Simulation summary

Formula  Space group  Case  Functional  Remark  Result
bare wurtzite ZnO(10-10)  -  ordered monolayer of the phosphonic acid C4H11O3P (R-PO(OH)2 → RPO3H* + H*, R = butyl, H* on a surface anion), molecules packed at 2.39 per nm², 2 to a cell  rev-vdW-DF2  not checked against measurements; protons moved, so the layer isn't quite the equation's product  reaction energy per molecule (from the uncoated surface and the gas, negative if favourable) -3.58 eV; reaction energy per area (from the uncoated surface and the gas, negative if favourable) -8.5 eV/nm²
gaseous SiOF(OH)⁺  -  doublet, cation of: fluoro(hydroxo)oxosilicon  ωB97X-D3(BJ)  -  Hirshfeld charge on the Si atom 1.01 e; Hirshfeld charge on the lone O on the central Si -0.01 e; Hirshfeld charge on the F atom -0.07 e; Hirshfeld charge on the hydroxo ligand 0.08 e; Hirshfeld spin population on the Si atom 0.06; Hirshfeld spin population on the lone O on the central Si 0.91
low-density amorphous InGaZnO4 (mass density 5.53 g/cm³) containing an H_i defect  -  charge +1, hydroxyl O bonded to Zn at 2.03 and 2.05 Å and In at 2.47 Å, next O at 2.88 Å from H  DFT (r2SCAN)  a learned potential made the glass; this method's wavenumbers just missed their lab check  harmonic O-H stretch wavenumber 3730 cm-1; O-H bond length 0.968 Å; Bader charge of H 0.57 e
fluorinated m-ZrO2(-111) with 18.0 F/nm²  -  reaction ZrI* + F* + HI(g) → ZrI2* + HF(g) at a top Zr atom (originally bonded to already come out onto the surface, 6.4 Å from its site, and has 6 F), 1.33 nm² cell of a rebuilt version of the surface  r2SCAN+rVV10  not checked against measurements; a state may be metastable; the surface has many rebuilt forms, and lower ones may exist; the surface is metastable, as it has a lower form  reaction energy of the ligand's uptake 0.36 eV
Ge3PdSr  #107  DFT-r2SCAN optimised crystal structure  PBEsol + Boltzmann transport with a constant mean free path  not checked against measurements  transverse orbital magnetoresistance Δρ/ρ (averaged over three axes, with field times mean free path at 100 T nm) 1.6 %; transverse orbital magnetoresistance Δρ/ρ (averaged over three axes, with field times mean free path at 1000 T nm) 46 %; longitudinal orbital magnetoresistance Δρ/ρ (averaged over three axes, with field times mean free path at 100 T nm) 0.71 %; longitudinal orbital magnetoresistance Δρ/ρ (averaged over three axes, with field times mean free path at 1000 T nm) 15 %
bare Au(111)  -  ordered monolayer of the thiol C8H18S (R-SH → RS* + ½ H2, R = octyl)  rev-vdW-DF2  this kind of calculation missed its lab check; without the metal adatoms that real thiolates bind; without the herringbone reconstruction  packing density with the lowest energy per molecule (out of 3.92, 4.58 and 5.49) 4.58 molecules/nm²
gaseous CoI(CO)⁺  -  quartet, cation of: carbonyliodocobalt  ωB97M-V//ωB97X-D3(BJ)  the doublet is spin-contaminated, so the true gap may differ much; a ground state's spin is unsure  electronic energy of the doublet relative to the quartet 0.30 eV
HfO2:Ca (Pca2₁, 3.12% cation-site substitution, 1.56% of O sites vacant for charge balance)  -  ε = -2% (biaxial), (111) film, Hf31CaO63 SQS supercell, uniform P reversal along the tetragonal-mediated path  DFT (LDA)  not checked against measurements; the tetragonal structure is no minimum here, so the path may pass by others  switching barrier 56.7 meV per formula unit; energy of the reversed state relative to the start, with the dopants left in place 22.6 meV per formula unit; spontaneous polarization (half the charge switched along c) 55.3 μC/cm²
unmodified cobalt (0001)  -  ordered monolayer of the phosphonic acid C2H7O3P (R-PO(OH)2 → RPO3H* + ½ H2, R = ethyl), molecules packed at 3.81 per nm², 1 to a cell  r2SCAN+rVV10 on rev-vdW-DF2 geometries  not checked against measurements  reaction energy per molecule (from the uncoated surface and the gas, negative if favourable) -1.97 eV; work function of the uncoated surface 5.12 eV
Cu  #225  free-standing (111) nanofilm (thickness 4.95 nm), 24 monolayers  DFT (r2SCAN)  -  density of states at the Fermi level 0.286 states/(eV atom)
Pca2_1 ZrO2:Nb with 12.5% Nb and 3.12% charge-compensating vacancies, both on the cation sublattice  -  at zero stress, single quasirandom Zr27Nb4O64 supercell without domain walls, tensor axes: 1 long axis, 3 along P (P = 0 in fluorite)  DFT-PBEsol  not checked against measurements  piezoelectric constant e33 -2.15 C/m²; piezoelectric constant e31 -2.63 C/m²; piezoelectric constant e32 -2.60 C/m²; piezoelectric constant e15 -0.36 C/m²; piezoelectric constant e24 0.47 C/m²
gaseous pentacarbonyliron (Fe(CO)5)  -  O atom (bonded to C; the lower in binding energy of 2 such; one of 3 alike), free molecule  r2SCAN on r2SCAN+rVV10 geometries  -  Bader charge of O (ground state) -1.14 e; Bader charge of O (with the core hole, counting its charge) -0.66 e
gas-phase dissociative ionization e⁻ + SiMeCl3 → SiCl3⁺ + CH3 + 2 e⁻  -  -  PBE0-D3(BJ)//ωB97X-D3(BJ)  not checked against measurements  thermochemical threshold energy at 0 K 11.81 eV
SiH2Cl2 adsorbed on bare CoSi2(111), ending in a Si-Co-Si trilayer  -  coverage 0.91 per nm², intact  r2SCAN+rVV10  at best metastable, as a reacted form is lower in r2SCAN+rVV10  net Bader charge on the adsorbate -0.04 e; work function change on adsorption -0.19 eV
Sc_Al–V_N complex at the 180° (10-10) domain wall in wurtzite AlN  -  zigzag inversion domain boundary (IDB*), charge state q = +1, defect at fractional coordinates (0.333, 0.667, 0) and (0.667, 0.333, 0) of the non-polar parent cell, one defect per 93 Å² of wall, planar wall motion  PBEsol on r2SCAN+rVV10 geometries  not checked against measurements  barrier for the same area of wall without the defect 2.868 eV
wurtzite GaN with 8.33% Mg and 8.33% Hf on the cation sublattice  -  (0001) film, -2% biaxial strain, one Ga40Mg4Hf4N48 SQS  r2SCAN+rVV10  -  volume per cation site 22.79 Å³; c/a ratio 1.662; mean internal parameter u 0.3742; mean in-plane stress (positive if tensile) -8.3 GPa
non-crystalline In–Ga–Zn oxide with [In]:[Ga]:[Zn] = 4:1:1  -  Zn atom (bonded to 3 O; to 4 O without the defect; 2.27 Å from the defect) at an O vacancy (charge 0; the missing O was bonded to 3 In and 1 Zn; nearest metals In at 1.7 Å, In at 2.1 Å, Zn at 2.3 Å, In at 2.4 Å and Zn at 3.3 Å)  DFT (r2SCAN)  not checked against measurements; a learned potential made the glass; it may ionize in a larger cell; with the core hole its sign may differ  initial-state Zn 1s binding-energy shift (relative to its element's mean in the defect-free film) 0.40 eV; initial-state Zn 1s binding-energy shift (relative to the same atom without the defect) 0.79 eV
non-polar orthorhombic (Pbcn) HfO2 with Zr on 50% of the cation sites, with the dopants filling adjacent cation planes in turn, normal to the polar phase's a axis  -  unstrained Hf16Zr16O64 supercell  DFT-PBEsol  not checked against measurements  energy relative to the polar Pca21 phase 85.9 meV per formula unit
elementary step PF3* → PF2* + F* at the Al/Co-terminated (110) surface of CoAl  -  -  rev-vdW-DF2  -  P-F distance in the transition state (breaking bond) 2.54 Å; magnitude of the transition state's imaginary frequency (rigid slab) 100 cm-1; net Bader charge on the adsorbate in the transition state -0.87 e; zero-point correction to the forward barrier -0.05 eV
loss of one F atom from adsorbed AlHF to the surface, forming AlH* and F*, on Al-terminated Al3Ta(110)  -  -  optB88-vdW//rev-vdW-DF2  this method puts whole depositions too far uphill  reaction energy (each species adsorbed separately) 0.61 eV
pre-reaction complex of the gas-phase ligand exchange ScBr3 + AlH(CH3)2 → ScHBr2 + Al(CH3)2Br  -  multiplicity = 1  PW6B95-D3(BJ)//ωB97X-D3(BJ)  not checked against measurements  enthalpy at 298 K relative to the separated reactants -139.2 kJ/mol
gas-phase reaction Hf(NHtBu)4 → Hf(NH2)(NHtBu)3 + Me2C=CH2  -  -  ωB97M(2)//PBE0-D3(BJ)  not checked against measurements  activation enthalpy at 298 K (one step) 294.1 kJ/mol
isolated neutral He–Ba atom pair  -  state: lowest found, energy reference: free atoms  scalar-relativistic CCSD(T)  not checked against measurements  interaction energy (0.8 Å apart) 70.59 eV; interaction energy (0.9 Å apart) 47.29 eV; interaction energy (1 Å apart) 32.76 eV; interaction energy (1.1 Å apart) 23.30 eV; interaction energy (1.2 Å apart) 16.82 eV; interaction energy (1.3 Å apart) 12.21 eV
wurtzite-structure AlN with an overall cation-site Sc fraction of 33.3% and the dopants placed only in every other basal plane  -  unstrained Al32Sc16N48 supercell  r2SCAN+rVV10  -  lattice constant a 3.250 Å; lattice constant c 5.071 Å